DFT results

Tl2Au4S3 [Pmmn], neutral S interstitial, 36-atom cell by r²SCAN -> theoretical widest band gap in the vicinity of the Fermi level 1.400 eV, theoretical gap between the highest occupied and lowest unoccupied levels 1.400 eV; vs measured: undoped Tl2Au4S3 (phase not stated): band gap 1.63 eV (direct)